First-principles data

PdNi₃Ge₂Si₂ in Pm by RPBE -> electronic DOS in a window of about ±0.2 eV centered on the Fermi energy 0.339 states/eV per atom